DFT results

compound & system & functional & result \\
\hline
pre-reactive complex for gas-phase ligand exchange between TaBr5 and AlI3 to form TaBr4I and AlBrI2 & spin multiplicity 1 & ωB97X-D3(BJ) & separation of the aluminum and bromine atoms between which the reaction forms a bond 2.52 Å; Mayer bond order of the Al–Br bond formed in the reaction 0.56 \\
SiBr4 + Al(CH3)2Cl → SiBr3Cl + Al(CH3)2Br ligand-exchange transition state in the gas phase & on the singlet surface & ωB97X-D3(BJ) & incipient Al–Br bond distance 2.44 Å; MBO(Al···Br) for the bond being formed 0.62 \\
the product complex of the gas-phase ligand exchange TaBr5 + Al(CH3)3 → Ta(CH3)Br4 + Al(CH3)2Br & singlet & ωB97X-D3(BJ) & separation of the aluminum and bromine atoms between which the reaction forms a bond 2.44 Å; Mayer bond order of the Al–Br bond formed in the reaction 0.61 \\
the reactant complex of the gas-phase ligand exchange NbBr5 + AlI3 → NbBr4I + AlBrI2 & singlet & ωB97X-D3(BJ) & separation of the aluminum and bromine atoms between which the reaction forms a bond 2.50 Å; Mayer bond order of the Al–Br bond formed in the reaction 0.58 \\